DFT results

With r²SCAN, we obtain for perovskite RbMnF3 (Pm-3m) (remark: not the ground state) a largest spin moment on one atom of 4.626 μB.